First-principles data

r2SCAN+U predicts that Cu2PdO3 (Cccm) has an elastic shear modulus of 38 GPa and a modulus of elasticity of 105 GPa. r2SCAN meta-GGA gives La2HfTiO4N2 (#4) a calculated bandgap energy of 2.32 eV.